Computed values

keatite (SiO2) (space group P43212), P substituting for Si (site 1 of 2), 1 in 12; r2SCAN; calculated widest gap in the density of states around EF 6.132 eV; calculated E_LUMO − E_HOMO 0.000 eV [lab value: undoped SiO2 (amorphous, fused silica): band gap = 9.0 eV (298 K)]
In2Al3As3Sb2 (space group Imm2); r2SCAN; calculated widest gap in the density of states around EF 0.778 eV; calculated E_LUMO − E_HOMO 0.778 eV
MgZn5S5Se (space group P3m1), neutral Se vacancy (V_Se), 48 atoms per supercell; optPBE-vdW; calculated widest gap in the density of states around EF 1.220 eV; calculated E_LUMO − E_HOMO 1.220 eV
AgCrO3F (space group C2/m), N atom occupying an O lattice site (N_O) (1-fold site), N doping level: 16.7%; DD-RSH-CAM (remark: doubtful); calculated widest gap in the density of states around EF 2.694 eV; calculated E_LUMO − E_HOMO 2.694 eV; total spin moment per cell 1 μ_B; maximum local spin moment 1.637 μ_B